Within PET-OMat-S (machine-learned potential), V_S× (site 1 of 7) in ordered NbWS3.5Te0.5 (space group P1, No. 1) (supercell size: 24 atoms, reference: pure elements) (remark: doubtful: it includes the strain energy of another functional's geometry) is found to have a ΔE_f of 3.03 eV.
Within PBEsol+D3, H_O (2-fold site) in ordered Ba1.5Ca0.5GeO4 (space group P-3m1, No. 164) (1/16 substitution) (remark: doubtful: it includes the strain energy of another functional's geometry) is found to have a substitution energy of 5.13 eV.
Pt2SiZn (space group P2_1/m, No. 11) was studied in r²SCAN, where its lattice parameter a equals 5.476 Å, its b lattice parameter equals 3.579 Å, its c-axis lattice parameter equals 6.459 Å, its calculated density equals 12.69 g/cm3, its average distance from each atom to its closest neighbor equals 2.463 Å and its average bond length from Si to its 6 closest atoms equals 2.431 Å.
Within GGA-PBEsol, the Cl2H3Rb5(1 0 0) surface (space group C2/m, No. 12) (thickness t = 18.7 Å) is found to have an electron affinity (EA) of 0.67 eV.
The (100) surface of K2CdGeO4 (space group I-4) (14.7 Å film) was studied in GGA-PBEsol, where its electron affinity (EA) equals 3.54 eV.
SnSi3CGe3 (space group Pmm2) was studied in HSE, where its DOS near E_F (about ±0.4 eV) equals 0.094 states/eV per atom.
the CsFI(1 1 0) surface (space group I4/mmm, No. 139) (thickness t = 9.3 Å) was studied in GGA-PBEsol, where its E_vac − E_VBM equals 5.19 eV.
the GaNiTa(11-20) surface (space group P-6m2, No. 187) (thickness t = 10.3 Å) was studied in GGA-PBEsol, where its surface energy per unit area equals 2.34 J m⁻².
Within GGA-PBEsol, Au4Si (space group I-42m, No. 121) is found to have a DOS near E_F (about ±0.2 eV) of 0.124 states/eV per atom.
the AlBInSb3(0 1 0) surface (space group Imm2, No. 44) (thickness t = 4.2 Å) was studied in HSE, where its E_vac − E_VBM equals 4.82 eV.
Within HSE, the CoFeSb4(1 1 0) surface (space group P2/m, No. 10) (thickness t = 8.4 Å) is found to have a calculated energy band gap of 0.00 eV.
Bi substituting for Hf (site 1 of 2) in Hf4TaSe10 (space group P-3m1) (6.25% Bi) was studied in optB88-vdW, where its DOS near E_F (about ±0.4 eV) equals 0.255 states/eV per atom.
Within evGW@r²SCAN, Ga_i× in CsGaS3 (space group P2_1/c, No. 14) (40-site supercell) is found to have a calculated HOMO-LUMO energy gap ΔE_HL of 2.314 eV.
Within PET-OMAD-S (machine-learned potential), SrMgLaIn (space group F-43m) is found to have a V/N of 30.9 Å³/atom.
Within SevenNet-0 (machine-learned potential), ordered Mg0.5Zn0.5GaAlO4 (space group Imm2, No. 44) is found to have an E_f of -2.41 eV per atom.
Within revTPSS, the (010) surface of Si (space group P21/m) (11.5 Å film, hydrogen-capped) is found to have a calculated minimum direct band gap of 1.513 eV. Experiment gives bulk Si (diamond, Fd-3m) a smallest direct gap of 3.4 eV (approximate).
Within HSE, the BGaN2(11-20) surface (space group P3m1, No. 156) (thickness t = 7.2 Å) is found to have a calculated minimum direct band gap of 3.329 eV.
Within HSE, the Ge2Pd3Pt(0 0 1) surface (space group C2/c, No. 15) (thickness t = 5.7 Å) is found to have a calculated energy band gap of 0.00 eV.
the MoRh2Zn(1 1 0) surface (space group P4/mmm, No. 123) (thickness t = 3.9 Å) was studied in r²SCAN, where its average distance from each atom to its closest neighbor equals 2.560 Å, its extent of the slab's atomic coordinates along the surface normal equals 2.129 Å and its shortest interatomic contact equals 2.536 Å.
Within GGA-PBEsol, the (11-20) surface of MgAgCl3 (space group R-3) (6.5 Å film) is found to have an electron affinity (EA) of 3.83 eV.
Within GGA-PBEsol, Ir_Fe in hcp iron (space group P6_3/mmc, No. 194) (1/36 substitution) (remark: doubtful) is found to have a substitution energy of -0.06 eV.
the CoRh4(11-20) surface (space group R-3m, No. 166) (thickness t = 5.3 Å) was studied in PET-OMat-S (machine-learned potential), where its surface energy per unit area equals 2.37 J m⁻².
Sb_Si (site 1 of 3) in Co2MoSi3 (space group R3m, No. 160) (1/12 substitution) was studied in r²SCAN, where its substitution energy equals 1.88 eV.
Ba2PbSe4Sr (space group P2/m, No. 10) was studied in HSE, where its calculated width of the largest electronic gap close to E_F equals 2.854 eV and its calculated HOMO-LUMO energy gap ΔE_HL equals 2.854 eV.